Simulation summary

crystal  space group  system  functional  result
orthorhombic CoCuGeSi  #26  (010) slab, 11.5 Å film  PBEsol  nearest-neighbor distance averaged over all atoms 2.308 angstrom; vertical distance between the film's topmost and bottommost nuclei 10.13 angstrom; shortest interatomic distance 2.235 angstrom
MoNi  -  film, in (110) orientation,, about 11 Å thick ({100} on the underlying cubic axes), with Pt for the outermost Ni  PBE  electron work function 4.71 eV